Simulation summary

At the MACE-MPA-0 (machine-learned potential) level, CsPbSnBr5 in Fmmm shows a formation energy of -1.3 eV/atom.
According to MACE-MPA-0 (machine-learned potential), HfNZr in Pmn21 has a formation energy of -1.3 eV/atom.
According to LDA, GaSbSe2Te in R3m has a formation energy of -0.2 eV/atom.
At the PBE level, Ba2O6PTa in P4/mmm shows a formation energy of -2.4 eV/atom.